Calculated properties

* α-cristobalite SiO2(101) with 4.9 single silanols per nm², reaction O-SiH3* + iPrOH → O-SiH2(OiPr)* + H2 (co-reactant's ligand exchange; following O-H* + SiH3(NiPr2) → O-SiH3* + HNiPr2; the grafted Si is bonded to one O of the surface), 1.63 nm² cell: RPBE//r²SCAN+rVV10 (remark: not checked against measurements) initial-state adsorption energy ΔE_ads (negative if energetically favourable) -0.35 eV, energy of reaction ΔEr (reactants and products both separated) -0.77 eV, reaction energy from isolated reactants to adsorbed products (before desorption) -0.77 eV, ΔE_des (gaseous product) 0.00 eV